## Ti4PtNi3Si4 [Pm], neutral Si vacancy (site 1 of 4), 24-atom cell
r2SCAN+rVV10 results
electronic density of states near the Fermi level (within about 0.4 eV): 0.617 states/eV per atom